Simulation summary

When tetragonal AuBiO2 [P4mm, tetragonal] is calculated with SevenNet-l3i5 (machine-learned potential) (remark: doubtful: it relaxed to a cell whose proportions differ from the given one's by over 8%; without LO-TO splitting), the maximum zone-center phonon frequency (no LO-TO splitting) is 394 cm^-1.